When an F atom (bonded to C, and to Hf of the surface) of intact adsorbed CF2 on hydroxylated monoclinic HfO2(-111), with 2.3 terminal OH and 2.3 bridging OH per nm² (coverage 0.76 per nm²) is calculated with r2SCAN ΔSCF on r2SCAN+rVV10 geometries (remark: not checked against measurements; at best metastable, as a reacted form is lower; a bond of the surface opens), the F 1s XPS chemical shift referenced to the F atom bonded to C in the free CF2 molecule is -4.59 eV, the initial-state term of ΔE_B(F 1s) relative to F attached to C in CF2 gas is -2.24 eV and the F 1s BE shift due to final-state effects, referenced to F bound to C in CF2 vapor is -2.35 eV.
When a rearranged NH2- and NH-terminated amorphous Si3N4 surface at an adsorbed HCl coverage of 1.7 nm⁻² (surface area of 1.16 nm² per cell) is calculated with r2SCAN+rVV10 (remark: a rebuilt layer, which a real surface needn't reach; one patch of a glass that a learned potential made; the starting surface has a lower form), the E_HOMO of the slab's top half (vs. vacuum level) is -5.14 eV and the lowest unoccupied state in the upper half of the slab, referenced to the vacuum level is -0.82 eV.
When the reaction Al(CH3CH(CH2)CH3)2* + Ni(tmeda)Cl2* → Al(CH3CH(CH2)CH3)2Cl* + Ni(tmeda)Cl* on Al/Ni-terminated NiAl(110) (tmeda: tetramethylethylenediamine) is calculated with harmonic transition-state theory on RPBE//rev-vdW-DF2 (remark: the path may rise further; only an estimate, as no saddle converged; further bonds break past the saddle), the log10(k_f/s⁻¹) at 200 °C, per site at unit coverages is 4.6, the log10(k_f/s⁻¹) at 300 °C, per site at unit coverages is 5.9, the log10(k_f/s⁻¹) at 400 °C, per site at unit coverages is 6.8 and the common logarithm of the rate constant of the back reaction in s⁻¹ per site, at 300 °C and unit coverages is 0.6.
When the W_In–N_O pair in GaInO4Zn (space group P2/m, no. 10) (Ga and Zn ordered in rows, charge +1, spin 1/2, on the In site with 6 O at a mean 2.19 Å and the O site with 1 Ga and 3 In at a mean 2.15 Å, about Cs symmetry, nucleus: Ga with 4 O at 1.88 to 2.08 Å and 1 N at 2.04 Å, 3.48 Å from the atom with the most spin) is calculated with r2SCAN on HSE06 geometries (remark: sensitive to the k-mesh), the e²qQ/h for ⁶⁹Ga is 8.94 MHz and the Voronoi spin population of the atom is -0.001 electrons.
We ran LAK with a full core hole on r2SCAN geometries on the O atom (of those within 4 Å) whose 1s level changes most at an O vacancy (charge 0) in a-In–Ga–Zn–O with cation ratio In:Ga:Zn = 1:1:4 (remark: such values missed their lab check; a learned potential made the glass; some sites may ionize in a larger cell; some sites include a lasting rearrangement of the glass) and found that its O K-edge XAS center-of-mass shift vs. the same atom with no defect (avg. of 25 sites) is -0.07 eV, its O K-edge absorption centroid shift relative to the same atom without the defect, minimum over 25 sites is -0.47 eV, its highest value over 25 sites of the oxygen K-edge X-ray absorption centroid shift, referenced to the same atom without the defect is 0.28 eV, its SD (1σ) of the shift in O K-edge XANES centroid energy over 25 sites is 0.19 eV, its O K-edge absorption centroid shift relative to the same atom without the defect, averaged over the 5 sites coordinated by 1 Ga and 3 Zn is -0.04 eV and its O K-edge absorption centroid shift relative to the same atom without the defect, averaged over the 3 sites coordinated by 2 In and 2 Zn is 0.05 eV.
When the fourth transition state in the aqueous cleavage of the Si-O bond of Si(CF3)(OH)2-OSiH3 (a cluster model of a low-k film or a silane's monolayer) by water (3 further explicit waters, in pure water, associative path; at this point: Si-O breaks) is calculated with ωB97M-V/SMD//B3LYP-D4, the WBI(Si–O_leaving) is 0.19, the IAO charge on the central Si atom is 1.75 e and the IAO charge on the leaving O is -0.87 e.
We ran rev-vdW-DF2//r2SCAN+rVV10 on bare hexagonal La2O3(0001) after exchange of 1.7 O/nm², each for 2 Br (surface area of 1.20 nm² per cell) and found that its vacuum level shift relative to the unmodified surface, referenced to the electrostatic potential deep in the slab is 1.29 eV.
We ran PBEsol on rhenium diffusion along the (11-21)[1-100] symmetric tilt grain boundary in hexagonal close-packed ruthenium (remark: the same calculation in r2SCAN missed its lab check) and found that its Re_Ru–V_Ru pair migration barrier along [1-100] is 1.51 eV and its Re_Ru–V_Ru pair migration barrier along [11-2-6] is 1.61 eV.
We ran HSE06 on r2SCAN geometries on an O atom (bonded to 2 In and 1 Zn; to 3 In and 1 Zn without the defect; 3.10 Å from the defect) at an O vacancy (charge +2; the missing O was bonded to 3 In; nearest metals In at 2.3 Å, In at 2.7 Å, In at 2.8 Å, Zn at 2.9 Å and Zn at 3.0 Å) in amorphous In-Zn mixed oxide with a molar In-to-Zn ratio of 2:1 (remark: such values missed their lab check; a learned potential made the glass; includes a lasting rearrangement of the glass) and found that its C_Q(¹⁷O) is 4.14 MHz.
When a Ga atom (bonded to 4 O; 3.72 Å from the defect) at an O vacancy with one H 2.9 Å away (charge -1; as H on metal; the missing O was bonded to 1 Ga and 3 Zn; the metals nearest to the vacant site are Zn at 1.7 Å, Ga at 1.7 Å, Zn at 1.7 Å, Zn at 2.6 Å and Zn at 2.9 Å) in a-In–Ga–Zn–O with cation ratio In:Ga:Zn = 1:3:6 is calculated with HSE06 on r2SCAN geometries (remark: such values missed their lab check; a learned potential made the glass; metals trap two of the electrons, and in HSE06 such forms are almost never as stable as charge +1), the ⁷¹Ga quadrupole coupling constant (C_Q) is 17.1 MHz.
We ran ωB97M-V/SMD//B3LYP-D4 on the aqueous cleavage of the Si-O bond of Si(CH3)(OH)2-OSiH3 (a cluster model of a low-k organosilicate) by water (helped by F⁻) (3 additional explicit H₂O, etchant at 1 mol L⁻¹, associative reaction path) (remark: this method missed its lab check) and found that its gas-phase electronic contribution to the activation free energy at 25 °C is -50.1 kJ mol⁻¹, its continuum solvation contribution to the Gibbs energy of activation at 25 °C is 65.0 kJ mol⁻¹, its zero-point energy contribution to the Gibbs free energy of activation at 25 °C is 9.0 kJ mol⁻¹, its thermal enthalpy part of the Gibbs energy barrier at 25 °C is -6.3 kJ mol⁻¹ and its −TΔS contribution to ΔG‡ at 25 °C is 68.3 kJ mol⁻¹.
When Br_Sb in AlGaSb2 (space group P-4m2, no. 115) (alloy with ordered site occupancies) is calculated with DD-RSH-CAM, the distance between Br and its nearest neighbor Al in the 0 charge state is 2.49 Å and the distance of the Br atom from the lattice site, charge 0 is 1.08 Å.